Computed values

h-BN [P63/mmc], Al on B's site next to B on N's site, at the measured lattice, charge -2, atom: B with 3 B at 1.60 to 1.79 Å and 1 Al at 1.88 Å, part of the defect; r²SCAN; ground-state Bader charge of B: -0.23 e; Δq_Bader(B) relative to the pristine bulk: -2.45 e
one additional B atom incorporated in an amorphous WSi₂ matrix, in one cell, at the highest saddle of the easiest endless path, with nearby atoms Si 1.96, W 2.08, W 2.13, W 2.18 Å away; r²SCAN (remark: a learned potential made the glass); partial charge on boron from Bader analysis: -1.07 e; approximate V̄_B per atom: 14.2 Å³; largest displacement of any host atom (here Si): 0.47 angstrom